Computed values

| Crystal | Symmetry | Case | Method | Remark | Workfunction [eV] |
|---|---|---|---|---|---|
| VPd | - | (001)-cut slab, thickness ≈ 12 Å | PBEsol | - | 4.9 |
| W2Si3Ge | Amm2 | (010) surface, 4.6 Å film | r2SCAN | - | 4.5 |
| Ni3Sn(100) surface | I4/mmm | film thickness 7.5 Å | PBEsol | - | 4.7 |
| MgNi2Ga(110) surface | P4/mmm | film thickness 6.2 Å | MS-PBEl | - | 4.4 |
| La3Bi7(010) surface | Cmmm | film thickness 13.1 Å | PBEsol | - | 3.5 |
| Ti4NbCo5(110) surface | P4/mmm | film thickness 8.2 Å | PBEsol | - | 4.2 |
| CoCuO3(11-20) surface | R-3 | film thickness 7.2 Å | r2SCAN | doubtful: the cell isn't fully relaxed | 6.3 |
| PdAuAg | - | (100)-cut slab, roughly 9 angstroms thick, using the ordered phase's crystallographic axes, outermost silver atoms replaced by cadmium | rev-vdW-DF2 | - | 4.9 |
| AgInSn2(110) surface | P4/mmm | film thickness 4.7 Å | MS-B86bl | doubtful | 4.3 |
| MgRuCoSi(110) surface | F-43m | film thickness 6.2 Å | PBEsol | - | 4.3 |
| LaAg2Al2 | P4/nmm | (100) surface, 8.8 Å film | HSE06 | - | 3.8 |
| Sr2GdO4(010) surface | Pbam | film thickness 10.0 Å | r2SCAN | - | 4.2 |